DFT results

HSE06 on r2SCAN geometries predicts that an H atom (of a hydroxyl; nearest O at 0.975 and 2.10 Å; its O has In at 2.15 Å (which has 6 O), Zn at 2.25 Å (5 O), In at 2.31 Å (6 O)) at interstitial H (charge -1; as a hydroxyl; nearest metals Ga at 2.7 Å, In at 2.8 Å, In at 2.8 Å, Zn at 2.9 Å and In at 2.9 Å) in amorphous InGaZnO4 (remark: such values missed their lab check, which had only other elements; a learned potential made the glass; it may ionize in a larger cell; metals trap two of the electrons, and in HSE06 such forms are almost never as stable as charge +1) has a ²H quadrupolar coupling constant (C_Q) of 0.266 MHz and a quadrupolar asymmetry parameter ηQ of 0.02.